First-principles data

[HSE06 on r2SCAN geometries] low-density a-InGaZnO4 model with ρ = 5.53 g·cm⁻³, O atom (bonded to 1 In, 1 Ga and 2 Zn at 1.84 to 2.23 Å), sample 4, generated by quenching, no defect introduced (remark: such values missed their lab check; a learned potential made the glass): quadrupole coupling C_Q of ¹⁷O = -3.16 MHz